Computed values

We ran DFT-PBEsol on an In dopant on a Mg site in cubic MgPtAgGa (F4̄3m) (1-in-8 replacement) (remark: doubtful) and found that its substitution energy is 0.97 eV.